DFT results

CdC2Br2 [P-3m1] was studied in vdW-DF-cx, where its density equals 4.42 g/cm³, its energy above competing phases equals 34 meV/atom and its states at Fermi level equals 0.01 per eV per atom.